r²SCAN + T-matrix and Boltzmann transport run on ZnInGaO4 (IGZO) [R3m], chromium on the zinc site, ordered cell, q = +2, 2 unpaired spins, no phonon-electron scattering, n_def = 1e20 cm⁻³, 300 K, BTE-RTA (remark: this method missed its lab check on dopants that give free carriers; the defect's scattering is probably a little low; leaves out scattering by the defect's spin or reorientation; the real, disordered material conducts heat much less well) finished: phonon mean free path (MFP) at which cumulative κ reaches 50% of the total = 200 nm